At the LDA level, HfTe2 (hafnium ditelluride) [P63mc] (remark: doubtful: it includes the strain energy of another functional's geometry) shows a ΔE_f of -0.8 eV per atom.
According to PBE, the neutral In_i defect in In2GaN3 [P3m1] (36-atom simulation cell) (remark: doubtful: the moment doesn't fit the electron count, so bands are partly filled on this k-mesh) has a total spin moment per cell of 0.587 μB and a maximum site-projected spin moment of 0.085 μB.
According to PBEsol, Al2PAs [R3m] (under +1.2% of biaxial strain in the (0001) plane ({111} on the underlying cubic axes)) has a cell length a of 3.989 Å and a cell length c of 19.21 Å.
At the PBEsol level, MgGeN2 [R3m] (remark: doubtful: the gap is so narrow that the bands may be inverted) shows a hole effective mass (harmonic mean over directions) of 0.306 m_0.
At the MS2 level, Ga2AlP3 [P3m1] shows a calculated band-gap energy of 1.8 eV.
At the optB88-vdW level, a sheet of InSb3Se3Te3 (remark: doubtful) shows an ionization energy of 5.5 eV.
At the PBEsol level, Lu6AlGaO12 [R-3] shows a volume of 12 A^3/atom.
According to LDA, the (110) face of B2 iron monoaluminide (thickness t = 8.0 Å) has a work function of 4.8 eV.